DFT results

- cubic perovskite SrSnO3: r2SCAN meta-GGA formation energy -2.45 eV per atom
- holmium iron iodide (HoFeI) [#166]: r²SCAN+rVV10 formation energy -0.69 eV per atom
- scrutinyite (PbO2): r²SCANh formation energy -0.93 eV per atom; vs experiment: formation enthalpy = -265.77 kJ/mol (α, orthorhombic, 298 K)
- strontium sulfide (SrS3) [#7]: r2SCAN meta-GGA formation energy -1.20 eV per atom
- NaGaO2 [Pna21]: r2SCAN meta-GGA formation energy -2.06 eV per atom
- intermetallic Ti2Rh5Al [#55]: DFT (PBEsol) formation energy -0.86 eV per atom
- intermetallic Mg4NiSn [#71]: r2SCAN meta-GGA formation energy -0.15 eV per atom
- Pt5CdAs [P4/mmm]: r2SCAN meta-GGA formation energy -0.30 eV per atom
- calcium tantalum nitride (CaTa11N12) [#155]: r2SCAN meta-GGA formation energy -1.22 eV per atom
- chromium osmium gallium carbide (Cr4OsGaC2) [#59], ISPIN = 1: r2SCAN meta-GGA formation energy 0.08 eV per atom
- Zr3P [P42/n]: DFT (PBEsol) formation energy -0.95 eV per atom
- KSbO3 [#227]: r²SCAN+rVV10 formation energy -1.82 eV per atom
- 1T-Li2NiO2: r²SCAN+U formation energy -1.71 eV per atom
- Sr2AsBr [#166]: r²SCANh formation energy -1.88 eV per atom
- CaMg28ZnCr2O32 [Fmmm]: HSE06 hybrid DFT formation energy -2.67 eV per atom
- La8Zn7C8As [#8]: r2SCAN meta-GGA formation energy -0.44 eV per atom